Within LDA, rhombohedral GaAlSe3 in R32 is found to have an atomic volume of 20 Å³ per atom.